Calculated properties

At the DFT-PBEsol level, the band of the antisymmetric Si-C stretch of CH3 bonded to Si (mixed with the rock of CH3 bonded to Si; 2 modes per cell) at the reacting site after the step O-H* + SiMe3(NMe2) → O-SiMe3* + HNMe2 on hydroxylated (-111) surface of monoclinic HfO2 with 2.3 terminal OH/nm² and 2.3 bridging OH/nm² (slab model with a cell area of 1.3 nm²) (remark: such values missed their lab check in r2SCAN+rVV10; the product may have lower forms) shows a harmonic wavenumber (intensity-weighted mean) of 660 cm-1.

At the transition-state theory on RPBE//r2SCAN+rVV10 level, the ligand transfer F* + CH3OH → OCH3* + HF, which hands OCH3 to a top Ga atom (originally bonded to 3 F and 2 O) on fluorinated β-Ga2O3(010) with 11.6 F/nm² (in-plane supercell area: 1.37 nm2) (remark: r2SCAN+rVV10 missed its lab check on barriers; the surface is metastable, as it has a lower form) shows a log10 of the rate constant of crossing the barrier in s⁻¹ (from the adsorbed state, 150 °C) of 0.6, a log10 of the rate constant of crossing the barrier in s⁻¹ (from the adsorbed state, 250 °C) of 3.1 and a log10 of the rate constant of crossing the barrier in s⁻¹ (from the adsorbed state, 350 °C) of 4.7.

At the RPBE level, a single Au adatom on Mo(110) under 1.5% of biaxial tension (remark: the same calculation in r2SCAN+rVV10 missed its lab check on metal adatoms) shows an adsorption energy from the free atom (negative if bound) of -3.169 eV.

At the binary-encounter-Bethe (BEB) theory on G0W0 levels//ωB97X-D3(BJ) level, gaseous WCl4(NH2) (name: amidotetrachlorotungsten) (remark: not checked against measurements) shows a peak total electron-impact ionization cross section of 21.6 Å² and an electron energy at the peak of the ionization cross section of 70 eV.

At the DD-PBE0 on HSE06 geometries level, La on Zr's site next to W on Hf's site in HfZrO4 (Pc) (polar orthorhombic phase, Hf and Zr in alternate (001) planes, charge -1, spin 1, about C1 symmetry, nucleus: Zr with 7 O at 2.04 to 2.25 Å, 3.43 Å from the atom with the most spin) (remark: hardly checked against measurements for such a metal; the isotropic part is numerically unsure by about 3 MHz; the isotropic part lacks core polarization) shows an isotropic ⁹¹Zr hyperfine coupling a of -5.97 MHz.

According to PBEsol ΔSCF on r2SCAN+rVV10 geometries, a C atom (bonded to O and 3 C) of intact adsorbed tBuOH on bare Rh(111) surface (1.01 nm⁻² coverage) (remark: not checked against measurements) has a core-level C 1s binding-energy shift (relative to C bonded to O and 3 C in gaseous tBuOH, after adding the adsorbate-free surface's work function) of -0.40 eV.

According to r2SCAN+rVV10, the band of the O-H stretch of weakly hydrogen-bonded OH bonded to Hf and Si (one mode per cell) at the reacting site after the step B-O-H* + Hf(NMe2)4 → B-O-Hf(NMe2)3* + HNMe2 (earlier: BCl3 binds at O-H and loses Cl as HCl, then H2O replaces the grafted group's Cl with OH, releasing HCl (twice)) on low-cristobalite SiO2(101) (single-silanol coverage: 4.9 nm⁻²) (slab model with a cell area of 1.6 nm²) (remark: such values missed their lab check in r2SCAN+rVV10; the product may have lower forms; rough for a hydrogen-bonded group) has an anharmonic wavenumber (Morse estimate) of 3384 cm-1.

According to LAK on r2SCAN geometries, GaP (F-43m) with Be replacing 1.56% of the Ga atoms (3.9×10²⁰ cm⁻³) (periodic dopants in charge state q = 0, undoped lattice parameters from r2SCAN, w/o SOC) (remark: the same calculation in HSE06 missed its lab check) has a calculated change in the band gap on doping (between the host-like band edges) of -0.007 eV.

At the r2SCAN+rVV10 level, InMe3 adsorbed on bare anatase TiO2(001) (non-dissociative adsorption, θ = 0.78 nm⁻²) (remark: partly dissociated, with a bond stretched by over 18%; the real surface's reconstruction is left out; the surface is metastable, as it has a lower form; at best metastable, as a reacted form is lower in r2SCAN+rVV10; a bond of the surface opens) shows a deformation energy of the surface of 1.30 eV, a deformation energy of the adsorbate of 1.96 eV, an interaction energy of the deformed adsorbate and surface of -5.16 eV and a nonlocal dispersion term of the adsorption energy of -0.29 eV.

At the r2SCAN+rVV10 level, GaEt3 adsorbed on bare Al(111) (coverage 0.91 per nm², intact) (remark: at best metastable, as a reacted form is lower in r2SCAN+rVV10) shows a shortest bond from adsorbate Ga to surface Al of 2.95 Å and a largest change in Ga-C bond length on adsorption of 0.062 Å.

At the ωB97M-V/SMD//B3LYP-D4 level, the second transition state in the aqueous cleavage of the Ge-Ge bond of Ge(OH)2F-GeH3 (a cluster model of germanium) by HF (3 further explicit waters, etchant at 1 mol/L, associative path; at this point: Ge-Ge breaks and H transfer) shows a Ge-Ge Wiberg bond order (bond to the leaving group) of 0.09, an intrinsic atomic orbital charge on the central Ge of 1.89 e and an intrinsic atomic orbital charge on the leaving Ge of -0.34 e.

According to HSE06 on r2SCAN geometries, an In atom (with a share of the trapped electrons; neighbours O at 2.03, 2.17 and 2.18 Å; nearest metal In at 3.10 Å; 1.5 Å from the defect) at an O vacancy (charge 0; the missing O was bonded to 4 In; nearest metals In at 1.5 Å, In at 2.2 Å, In at 2.2 Å, In at 2.5 Å and In at 3.7 Å) in amorphous In-Ga oxide (In:Ga = 3:1) (remark: such values missed their lab check, which had only other elements; a learned potential made the glass) has a quadrupole coupling C_Q of ¹¹⁵In of -234 MHz and a field-gradient asymmetry η of 0.39.